gaseous Nb(CH3NCH2)(N(CH3)2)4 | ωB97M-V//ωB97X-D3(BJ) | ground-state spin degeneracy 2S+1 2
gaseous MoH2(EtCp)(HCOO) | ωB97M-V//ωB97X-D3(BJ) | ground-state spin degeneracy 2S+1 1
gaseous CoCp(py), name: (cyclopentadienyl)(pyridine)cobalt | ωB97M-V//ωB97X-D3(BJ) | spin degeneracy of the electronic ground state 3
gaseous Pt(OH)(dmap), name: (1-dimethylamino-2-propoxo)(hydroxo)platinum | ωB97M-V//ωB97X-D3(BJ) | spin degeneracy of the electronic ground state 1
gaseous Mo(OH)3Cl | ωB97M-V//ωB97X-D3(BJ) | ground-state spin degeneracy 2S+1 3
gaseous Co(SiClF2)(tmeda)Cl, tmeda: tetramethylethylenediamine | ωB97M-V//ωB97X-D3(BJ) | ground-state spin degeneracy 2S+1 4
gaseous Co(SiHCl2)(acac), acac: acetylacetonate | ωB97M-V//ωB97X-D3(BJ) | ground-state spin degeneracy 2S+1 4
gaseous Pd(NH2)(hfac)⁻, anion of: amido(hexafluoroacetylacetonato)palladium | ωB97M-V//ωB97X-D3(BJ) | spin degeneracy of the electronic ground state 2